Hg$_5$Pd$_6$Ni (P4/mmm)
functional: DFT (r2SCAN)
bulk modulus: 136 GPa

V$_2$Ti$_2$MgN$_5$ (C2/m)
functional: DFT (r2SCAN)
bulk modulus: 254 GPa